Calculated properties

[r²SCAN+rVV10] rhombohedral WZnF6 (space group R-3, rhombohedral): electronic density of states near the Fermi level (within about 0.2 eV) = 1.673 states/eV per atom
[MS-B86bl] TiCu4Al (space group F-43m): electronic density of states near the Fermi level (within about 0.2 eV) = 0.820 states/eV per atom